Computed values

Formula, Space group, Theory, Unit-cell edge length a [Å], Lattice parameter c [Å], ρ_calc [g/cm³], Mean nearest-neighbour distance [Å], Shortest interatomic contact [Å]
tetragonal MoV2, I4/mmm, r2SCAN meta-GGA, 3.035, 9.086, 7.851, 2.623, 2.623